Task: estimate the DFT (r2SCAN) result for Co-doped Ir Σ5 (310)[001] symmetric tilt grain boundary (fcc) (one solute atom per 0.94 nm²) (remark: this method missed its lab check).
Answer: ΔE_seg for the most stable segregation site, bulk Ir substitutional reference (negative = attractive) -0.04 eV